{"compound": "anatase TiO2 with 1 Dy for Ti and 1 Ta for Ti in 16 formula units", "system": "lowest arrangement found, stress-free", "method": "LDA", "remark": "the same calculation in r2SCAN+rVV10 missed its lab check; the rutile cell can't hold a distortion that may lower it; these methods wrongly put other TiO2 phases below rutile", "energy relative to rutile [meV per formula unit]": -22.1}